DFT results

| Compound | Space group | Case | Functional | Result |
|---|---|---|---|---|
| hexagonal Mg7Li | P-6m2, No. 187 | +1% biaxial strain in (0001), no Poisson relaxation | AM05 | electronic density of states near the Fermi level (within about 0.2 eV) 0.387 states/eV per atom; E_strained − E_unstrained 1.164 meV/atom; half-trace of the in-plane stress tensor (compression negative) 0.872 GPa |
| tetragonal RhLaGe3 | I4mm, No. 107 | +2% biaxial strain in (001), no Poisson relaxation | MS2 | electronic density of states near the Fermi level (within about 0.2 eV) 0.353 states/eV per atom |
| Sn7C | Cm | - | r²SCAN | electronic density of states near the Fermi level (within about 0.2 eV) 0.245 states/eV per atom |
| Pt3Li | Pm-3m | - | GGA-PBE | electronic density of states near the Fermi level (within about 0.2 eV) 0.549 states/eV per atom |